Simulation summary

Task: estimate the r2SCAN-D4//ωB97X-D3(BJ) result for the VBr + Br⁻ channel of DEA to gaseous VBr2 (remark: not checked against measurements).
Answer: 0 K thermochemical threshold energy 0.80 eV

Task: estimate the LAK result for AuMg3 in #194 (after r2SCAN structural relaxation).
Answer: ballistic-limit conductance per cross-sectional area, current crossing the (0001) plane 0.422 ×10¹⁵ S/m², ballistic-limit conductance per cross-sectional area, current crossing the (10-10) plane 0.545 ×10¹⁵ S/m², ballistic-limit conductance per cross-sectional area, current crossing the (11-20) plane 0.531 ×10¹⁵ S/m² and ballistic-limit conductance per cross-sectional area, current crossing the (10-11) plane 0.541 ×10¹⁵ S/m²

Q: What does HSE06 ΔSCF on r2SCAN+rVV10 geometries give for an F atom (in F5W; bonded to W; one of 5 alike) of reacted WF6 (split into F5W (on O) and F (on Si)) on dehydrated amorphous SiO2 with strained, exposed Si sites and 1.4 free OH/nm² (coverage 0.69 × 10¹⁴ cm⁻²) (remark: its lab check passed, but had no case like this; one small patch, and a learned potential made the glass; the surface is metastable, as it has a lower form; other products may be lower; less sure, as electrons probably drifted into a level that the hole pulls down)?
A: The fluorine 1s ionisation energy referred to the adsorbate-free surface's vacuum level after calibration against a single measured line is 692.09 eV.

Q: What does PBEsol give for pseudomorphic Nb on a WS2 monolayer (remark: the same calculation in r2SCAN+rVV10 missed its lab check on wetting; the program warned about an electronic state)?
A: The mean adatom binding energy in the first ML, gas-phase atom reference (positive = bound) is 5.90 eV.

Q: What does ωB97M-V//PBE0-D3(BJ) give for the gas-phase reaction Fe(iPr-amd)2 + H2O → Fe(OH)(iPr-amd) + HiPr-amd (iPr-amd: N,N'-diisopropylacetamidinato) (remark: not checked against measurements)?
A: The enthalpy change of the reaction at 298 K is 45.6 kJ/mol, the Gibbs free energy of reaction at 298 K and 1 bar is 26 kJ/mol, the Gibbs free energy of reaction at 500 K and 1 bar is 10 kJ/mol and the Gibbs free energy of reaction at 700 K and 1 bar is -6 kJ/mol.

Q: What does PBEsol on rescaled r2SCAN geometries give for an isolated 1.15 nm thick (111) slab of Ta in #229 (thickness of 12 atomic planes) (remark: functionals differ widely on its moments)?
A: The DOS at E_F is 1.48 states/(eV atom).

Task: estimate the ωB97X-D3(BJ) result for an intermediate of the gas-phase ligand exchange RhCl(CO)2 + Al(N(CH3)2)3 → Rh(N(CH3)2)(CO)2 + Al(N(CH3)2)2Cl (singlet, with both the old and the new bonds).
Answer: Rh–Cl separation for the bond that undergoes scission in the reaction 2.40 angstrom, Mayer bond order for the rhodium–chlorine bond that undergoes cleavage in the reaction 0.52, Al–N separation for the bond that undergoes scission in the reaction 1.93 angstrom, Mayer bond order for the aluminum–nitrogen bond that undergoes cleavage in the reaction 0.66, d(Rh–N) for the bond formed by the reaction 2.09 angstrom and Mayer bond order for the rhodium–nitrogen bond established in the course of the reaction 0.42

Q: What does HSE06 give for Cr on Zr's site in free-standing monolayer 1T-ZrS2 (remark: such sites, shapes and spins missed their lab check)?
A: The total spin magnetization for charge state +2 is 2 μ_B, the nearest-neighbor distance of the Cr atom (to S) in the +2 charge state is 2.21 angstrom, the Bader charge of the Cr atom in charge state +2 is 1.44 e, the total spin magnetization for charge state +1 is 3 μ_B, the nearest-neighbor distance of the Cr atom (to S) in the +1 charge state is 2.34 angstrom and the Bader charge of the Cr atom in charge state +1 is 1.40 e.